Compound  Space group  System  Method  Calculated direct gap Eg,dir [eV]
Cs₂AgAuTe₂(11-20) surface  P-6m2, hexagonal  film 9.5 angstroms in thickness  HSE06  2.558